First-principles data

Task: estimate the rev-vdW-DF2 result for Ru(10-11) with adsorbed CH2C(O)O.
Answer: closest C(ads)–Ru(surf) contact 2.19 angstrom, closest O(ads)–Ru(surf) contact 2.06 angstrom, max. C-H bond length (adsorbate) 1.11 angstrom, intra-adsorbate C–C bond length 1.45 angstrom and max. C-O bond length (adsorbate) 1.36 angstrom